compound	space group	case	method	surface formation energy [J/m2]
Ag$_2$PdSnF$_8$ (110)	P-1	3.7 Å thick film	r²SCAN	0.13